Computed values

CuSe$_2$O$_5$ (C2/c) was studied in r2SCAN+rVV10 and HSE06, where its band center of the strongest IR absorption equals 745 cm-1, its intensity of the strongest IR band equals 1810 km/mol, its summed IR intensity ΣI_IR equals 4045 km/mol and its ω$_{LO}$,max equals 892 cm-1.

CsLiF2 (C2/c) was studied in r²SCAN, where its band center of the strongest IR absorption equals 487 cm-1, its intensity of the strongest IR band equals 206 km/mol, its summed IR intensity ΣI_IR equals 878 km/mol and its ω$_{LO}$,max equals 588 cm-1.

Within r²SCAN, BaGe$_2$ (Pnma) is found to have a band center of the strongest IR absorption of 96 cm-1, an intensity of the strongest IR band of 90.8 km/mol, a summed IR intensity ΣI_IR of 346 km/mol and an ω$_{LO}$,max of 288 cm-1.

Within r²SCAN, alpha-Ba$_2$ZrF$_8$ is found to have a band center of the strongest IR absorption of 450 cm-1, an intensity of the strongest IR band of 461 km/mol, a summed IR intensity ΣI_IR of 2949 km/mol and an ω$_{LO}$,max of 532 cm-1.

TlCu$_3$S$_2$ (C2/m) was studied in r²SCAN, where its band center of the strongest IR absorption equals 169 cm-1, its intensity of the strongest IR band equals 388 km/mol, its summed IR intensity ΣI_IR equals 1245 km/mol and its ω$_{LO}$,max equals 316 cm-1.

Within r2SCAN+rVV10 and r2SCAN, o-SiP is found to have a band center of the strongest IR absorption of 470 cm-1, an intensity of the strongest IR band of 185 km/mol, a summed IR intensity ΣI_IR of 384 km/mol and an ω$_{LO}$,max of 553 cm-1.

BaP$_{10}$ (Cmc2$_1$) was studied in r²SCAN, where its band center of the strongest IR absorption equals 98 cm-1, its intensity of the strongest IR band equals 105 km/mol, its summed IR intensity ΣI_IR equals 720 km/mol and its ω$_{LO}$,max equals 484 cm-1.

Ag$_2$SnGeS$_4$ (Pmn2$_1$) was studied in r²SCAN, where its band center of the strongest IR absorption equals 368 cm-1, its intensity of the strongest IR band equals 957 km/mol, its summed IR intensity ΣI_IR equals 3008 km/mol and its ω$_{LO}$,max equals 405 cm-1.

La$_4$N$_2$TeSe$_2$ (C2/m) was studied in r2SCAN+rVV10 and r2SCAN, where its band center of the strongest IR absorption equals 436 cm-1, its intensity of the strongest IR band equals 3108 km/mol, its summed IR intensity ΣI_IR equals 8716 km/mol and its ω$_{LO}$,max equals 571 cm-1.

Within r²SCAN, cubic BAs is found to have a band center of the strongest IR absorption of 698 cm-1, an intensity of the strongest IR band of 42.6 km/mol, a summed IR intensity ΣI_IR of 42.6 km/mol and an ω$_{LO}$,max of 700 cm-1. Experiment gives it a zone-centre LO phonon of 714 cm⁻¹ (zinc blende, Raman scattering).

LiLaP$_4$O$_{12}$ (C2/c) was studied in r²SCAN, where its band center of the strongest IR absorption equals 1231 cm-1, its intensity of the strongest IR band equals 2781 km/mol, its summed IR intensity ΣI_IR equals 13730 km/mol and its ω$_{LO}$,max equals 1328 cm-1.

Within r²SCAN, Sr$_3$AgBiO$_6$ (R$\bar{3}$c) is found to have a band center of the strongest IR absorption of 266 cm-1, an intensity of the strongest IR band of 1419 km/mol, a summed IR intensity ΣI_IR of 6374 km/mol and an ω$_{LO}$,max of 573 cm-1.